{"compound": "Cd2 In1 N4 P1", "space_group": "Pmn21, orthorhombic", "method": "r2SCAN+D4", "calculated band gap [eV]": 0.62}
{"compound": "As4 Be2 Si1 Sn1", "space_group": "I-4, tetragonal", "system": "+1.6% isotropic strain within the (110) plane", "method": "GW (G0W0 from r2SCAN)", "calculated band gap [eV]": 1.27}